DFT results

With r2SCAN meta-GGA, we obtain for Ga3SiCN3 in P3m1, #156 a bulk modulus B_0 of 205 GPa.
With r2SCAN+rVV10, we obtain for InAgTeSe in Cc, #9 a ΔH_f of -0.41 eV per atom.
With r2SCAN+rVV10, we obtain for NaBeAsO4 in I-4 a net magnetic moment μ of 0.00 μB/atom.
With r2SCAN+DMFT at 600 K with a fixed double counting, we obtain for Al3PtNi2 in P4/mmm, #123 a proportion of states on the magnetic ions at the poorer edge of the DMFT band gap, defined as 0 if the gap is absent or set by a broad band of 0.00 %.